{"formula": "amorphous mixed oxide of indium, gallium and zinc in the atomic proportions 2:2:1", "case": "O atom (bonded to 1 In and 2 Ga; 3.83 Å from the defect) at interstitial H (charge +1; as a hydroxyl; nearest metals Ga at 2.3 Å, Ga at 2.5 Å, Zn at 2.6 Å, In at 2.7 Å and Zn at 3.2 Å)", "xc": "HSE06 on r²SCAN geometries", "remark": "such values missed their lab check; a learned potential made the glass", "¹⁷O quadrupole coupling C_Q (eQV_zz/h) [MHz]": 4.11}